formula	space group	functional	average volume per atom [A^3/atom]
Sr2ScO3H	I4mm, No. 107	GGA-PBEsol	15